DFT results

r2SCAN+U+rVV10 run on CdCl2-type NiI2, calculated at 600 K finished: frequency at which the normalised accumulated lattice thermal conductivity reaches 50% = 54 cm⁻¹, frequency at which the normalised accumulated lattice thermal conductivity reaches 90% = 91 cm⁻¹
r2SCAN+U run on LiLa2FeO6 [R-3], at 300 K finished: frequency at which the normalised accumulated lattice thermal conductivity reaches 50% = 80 cm⁻¹, frequency at which the normalised accumulated lattice thermal conductivity reaches 90% = 532 cm⁻¹
DFT-r2SCAN run on SrGa2P2 [No. 166], calculated at 300 K finished: frequency at which the normalised accumulated lattice thermal conductivity reaches 50% = 76 cm⁻¹, frequency at which the normalised accumulated lattice thermal conductivity reaches 90% = 134 cm⁻¹
DFT-r2SCAN run on kyawthuite (BiSbO4) [C2/c], at 600 K finished: frequency at which the normalised accumulated lattice thermal conductivity reaches 50% = 56 cm⁻¹, frequency at which the normalised accumulated lattice thermal conductivity reaches 90% = 248 cm⁻¹